## glassy Na2Si2O5, reaction Na-O + HF → Na-F + H-O of one molecule with one Na-O bond, at one 2.55 Å bond picked for a low transition state, with the attacked Na bonded to 5 O, and the leaving O to 1 Si and 3 Na at angles of 84°, 89° and 161° to the bond, before the molecule comes
r2SCAN+rVV10 results
remark: a learned potential made the glass
net Bader charge of the sodium atom under attack: 0.88 e
net atomic charge of the leaving O from Bader analysis: -1.61 e